Compound; System; Functional; Remark; IR intensity per cell with the field normal to the surface [km/mol]
α-cristobalite SiO₂(101) with a single-silanol density of 4.9 nm⁻²; "band of the bend of OH bonded to Hf and Si (mixed with the Si-O stretch of OH bonded to Si; one mode per cell) at the reacting site before the step O-Hf(OMe)3* → O-HfH(OMe)2* + H2C=O (earlier: Hf(OMe)4 monomer binds at O-H and loses OMe as MeOH), cell area 1.6 nm²"; GGA-PBEsol; not checked against measurements; 140